- YRu₂GaSi in I4mm: hybrid DFT (HSE06) density of states N(E) averaged over approximately EF ± 0.2 eV 0.202 states/eV per atom